First-principles data

## m-HfO2, palladium atom occupying a hafnium lattice site, charge -3, spin 1/2, about C1 symmetry, nucleus: O with 2 Hf at 1.95 to 2.02 Å and 1 Pd at 2.15 Å, 2.15 Å from the atom with the most spin
DD-PBE0 on HSE06 geometries results
¹⁷O isotropic hyperfine coupling constant: -56.5 MHz
axial component of the ¹⁷O hyperfine tensor, (A∥ − A_iso)/2: -8.01 MHz
oxygen-17 quadrupole coupling constant (QCC): -1.15 MHz
spin density integrated over the atom's Voronoi cell: 0.053 electrons

## monoclinic ZrO2, defect pair of a silicon atom occupying a zirconium lattice site and a germanium atom occupying a zirconium lattice site, charge -1, spin 1/2, about C1 symmetry, nucleus: O with 1 Ge at 1.87 Å and 2 Zr at 2.09 to 2.13 Å, 1.87 Å from the atom with the most spin
r²SCAN on HSE06 geometries results
remark: this charge is never the stable one; in a test radical the isotropic part was over 25% off the all-electron value
¹⁷O isotropic hyperfine coupling constant: -19.3 MHz
axial component of the ¹⁷O hyperfine tensor, (A∥ − A_iso)/2: -9.62 MHz

## theta-Al2O3, defect pair of a silicon atom occupying an aluminum lattice site and a silicon atom occupying an aluminum lattice site, charge -1, spin 1/2, on the Al site with 4 O at a mean 1.77 Å and the Al site with 6 O at a mean 1.93 Å, about Cs symmetry, nucleus: O with 4 Al at 1.82 to 2.00 Å, 3.71 Å from the atom with the most spin, mean of 2 alike
r²SCAN on HSE06 geometries results
remark: this charge is never the stable one; in a test radical the isotropic part was over 25% off the all-electron value
¹⁷O isotropic hyperfine coupling constant: -33.8 MHz
axial component of the ¹⁷O hyperfine tensor, (A∥ − A_iso)/2: -3.59 MHz